First-principles data

According to r²SCAN, hexagonal Al3FeGe2La3 (space group P-62m) has a formation energy per atom of -0.62 eV per atom.
According to r²SCAN, orthorhombic Al3Pt4Zr2 (space group Cmce) has a mean atoms-in-molecules (AIM) basin volume for Zr of 13.9 Å3, a mean atoms-in-molecules (AIM) basin volume for Pt of 26.2 Å3 and a mean atoms-in-molecules (AIM) basin volume for Al of 5.7 Å3.
According to r2SCAN+rVV10, Fr4As2S5 (space group Cm) has a formation energy per atom of -0.96 eV per atom.
At the r²SCAN level, trigonal Ho2O2Se (space group P-3m1) shows a valence-band hole effective mass within the ab plane of 0.52 m0 and a hole effective mass along the c axis of 4.4 m0.
At the r2SCAN+rVV10 level, BaWS4 (space group P21/c) shows a G of 11.3 GPa, a Young's modulus of elasticity of 30.1 GPa, a Poisson's ratio of 0.33, a calculated density of 4.43 g/cm³, an inverse volume compressibility of 28.1 GPa and a universal anisotropy factor AU of 2.4.
According to HSE06, C12H10N2S6 (space group P-1) has a calculated direct band gap of 1.39 eV and a calculated fundamental gap including spin–orbit effects of 1.32 eV.
At the r²SCAN level, orthorhombic Cu2La3Zn9 (space group Immm) shows a spectral extent of optical hyperbolicity of 0.00 eV and a mean imaginary dielectric constant ε₂ due to interband transitions at wavelengths of 800 to 2500 nm of 54.
According to r²SCAN, rhombohedral Cu3Mg2Si (space group R-3m) has a C11 of 213 GPa, a C12 of 59.3 GPa, a C13 of 55.3 GPa, a C33 of 236 GPa, a C44 of 66.0 GPa and a C14 of 10.1 GPa.
According to r²SCAN, orthorhombic Fe6Ga6Ho (space group Immm) has a μ_net without 4f moments of 13.07 μB per formula unit, a magnetic polarization J with 4f moments omitted of 0.83 T and a percentage spin polarisation at EF without 4f moments of 49.
At the r2SCAN+U level, triclinic K2Mn3O7 (space group P-1) shows a hull distance of 0.0 meV per atom and a calculated density of 3.77 g/cm³.
According to r²SCAN, tetragonal GaIr2Nb (space group P4/mmm) has an ε″ (interband, 3 eV) of 19 and an ε″ (interband, 5 eV) of 12.
At the r²SCAN level, NbVSn (space group I4mm) shows a L* value of 79, an a* (CIELAB colour) of -1, a b* of 2 and a C* value in CIELAB color space of 2.
According to r²SCAN, hexagonal Ag5Ca3 (space group P-62m) has a bare conduction-electron plasma energy Ep of 5.14 eV, a lowest bare plasma energy over all polarisations of 4.97 eV, a lowest plasmon excitation energy of 9.03 eV, a plasmonic quality factor −ε1/ε2 at 633 nm of 1.8, a solar absorptance of an opaque sample of 26 % and a visible light transmittance of a 10 nm film of 48 %.
According to r²SCAN, Ce2Rh3Be (space group R-3m) has a zz component of the Rh electric-field-gradient tensor in its principal axis system of 18.5 ×10²¹ V/m², an asymmetry parameter η of the Rh EFG tensor of 0.50, a zz component of the Be electric-field-gradient tensor in its principal axis system of -0.39 ×10²¹ V/m², an asymmetry parameter η of the Be EFG tensor of 0.00, a magnitude of e²qQ/h at the Be site of 0.494 MHz and a max. NQR freq. (Be) of 0.247 MHz.
According to r2SCAN+rVV10, tetragonal Bi2CsPbTl (space group I-4m2) has a NN Bi–Bi separation of 3.11 Å, a dNN(Pb–Bi) of 3.24 Å, a dNN(Tl–Bi) of 3.24 Å and a dNN(Cs–Bi) of 4.12 Å.
At the r²SCAN level, orthorhombic AgGa2GeSr (space group Imm2) shows a mean imaginary dielectric constant ε₂ due to interband transitions at wavelengths of 800 to 2500 nm of 23.